First-principles data

- Cr4 Mn1 Te8 Zn1 (F$\bar{4}$3m): r²SCAN+rVV10 elastic tensor component C$_{11}$ 85.8 GPa, elastic tensor component C$_{12}$ 45.9 GPa, elastic tensor component C$_{44}$ 30.6 GPa